DFT results

Crystal	Symmetry	Functional	Bulk modulus (Reuss bound) at 300 K calculated with r²SCAN [GPa]	experimental value
Sc$_2$CdN	Cmcm, No. 63	r²SCAN, Reuss's bound at 300 K	96.0	-
SrLu$_2$O$_4$	Pnma, No. 62	r²SCAN, Reuss's bound at 300 K	129.3	-
B3 MgTe	-	r²SCAN, Reuss's bound at 300 K	36.6	-
ordered Mg$_{0.25}$Zn$_{0.75}$Se	P$\bar{4}$3m, No. 215	r²SCAN, Reuss's bound at 300 K	58.9	-
Sc$_2$Cu$_{17}$	P6$_3$/mmc, No. 194	r²SCAN, Reuss's bound at 300 K	131.5	-
Bi$_3$Sb	R3m, No. 160	r²SCAN+rVV10, Reuss's bound at 300 K	29.2	-
Sc3InO	Pm-3m	r²SCAN+rVV10, Reuss's bound at 300 K	102.3	-
Fe$_3$Ni$_2$	P4/mmm, No. 123	r²SCAN, Reuss's bound at 300 K	175.4	Fe0.60Ni0.40 (alloy, Fm-3m): bulk modulus = 129 GPa (paramagnetic-state modulus)
MnCo$_6$Al$_5$	Cmmm, No. 65	r²SCAN, Reuss's bound at 300 K	169.2	-
Fe$_3$NiP$_4$	Pm, No. 6	r²SCAN, Reuss's bound at 300 K	150.4	-
Cu2MgSiSe4	Pmn21	r²SCAN, Reuss's bound at 300 K	62.4	-
Ti2GaC MAX phase	P63/mmc	r²SCAN, Reuss's bound at 300 K	144.9	-